| Compound | System | Theory | Remark | Polymorph energy of the bulk from which the slab was cut, measured from the monoclinic (P21/c) bulk [meV per cation] |
|---|---|---|---|---|
| a free-standing (100) film of 6 cation layers cut from polar orthorhombic (Pca21) Hf0.5Zr0.5O2 | polar axis c, Hf and Zr in alternate planes, in-plane lattice relaxed, with areas as cut, bare, faces named by its polarization as cut | PBEsol on r2SCAN+rVV10 geometries | not checked against measurements | 55.2 |
| freestanding (011)-oriented HfO2 thin film 8 cation layers thick, cut from the ferroelectric orthorhombic Pca2_1 phase | polar axis c, with 2 × (OH⁻ added on the positive face and H⁺ added on the negative face) per 37 Å² cell | HSE06 on r2SCAN+rVV10 geometries | not checked against measurements | 72.4 |
| a free-standing (001) film of 6 cation layers cut from polar orthorhombic (Pca21) ZrO2 | polar axis c, with 2 × (OH⁻ added on the positive face and H⁺ added on the negative face) per 27 Å² cell, faces named by its polarization as cut | one-shot HSE06 on r2SCAN+rVV10 orbitals and geometries | not checked against measurements | 62.4 |